Task: estimate the DFT-r2SCAN result for a suspended 1.23 nm diameter [001]-oriented nanowire of Si2Ti [Cmcm] (Ti10Si20 per period, 30 atoms in total).
Answer: mean change in bond length on relaxing from the ideal cut -0.7 % and largest distance between nuclei across the wire 11.6 Å